1. Pt1 S1 Se3 Ti1 in P3m1, in the HfPtSSe3 lattice: PBE+D3(BJ) mean distance to the nearest neighbour 2.516 Å, mean distance from the Ti site to its 6 nearest neighbours 2.546 Å